Q: What does r²SCAN+rVV10 give for CaBiI3 (C2/m)?
A: The volume is 41.4 Å³/atom.

Task: estimate the r²SCAN+rVV10 result for Rb2NaFeCl6 (Fm-3m).
Answer: volume 25.8 Å³/atom

Q: What does DFT (r2SCAN) give for Li3Ag2F10 (Cmm2)?
A: The volume is 13.2 Å³/atom.

Q: What does DFT (r2SCAN) give for VMoN2 (P63/mmc)?
A: The volume is 9.2 Å³/atom.

Q: What does DFT (r2SCAN) give for Ra(N3)2 (C2/m)?
A: The volume is 16.3 Å³/atom.

Q: What does DFT-PBE give for Sc2Zr3AgSb3 (P63/mcm)?
A: The volume is 21.8 Å³/atom.

Q: What does DFT (r2SCAN) give for Eu2Pd5AuH (Ima2)?
A: The volume is 16.8 Å³/atom.

Q: What does r²SCAN+U give for Li2MnSnO4 (I-4m2)?
A: The volume is 10.4 Å³/atom.

Q: What does DFT (r2SCAN) give for Mn2Zn2N (P4/mmm)?
A: The volume is 12.9 Å³/atom.

Task: estimate the r²SCAN+U result for BeNi2F9 (P1).
Answer: volume 10.7 Å³/atom

Task: estimate the r²SCAN+rVV10 result for Li2PtAs2 (P21/c).
Answer: volume 16.9 Å³/atom

Task: estimate the DFT-PBE result for Tl2SiS3 (P-1).
Answer: volume 29.2 Å³/atom